| Formula | Symmetry | Functional | Hole effective mass mh* harmonically averaged over directions [m_e] |
|---|---|---|---|
| SiS₂ | P4₂/nmc | RPBE+D3 | 1.004 |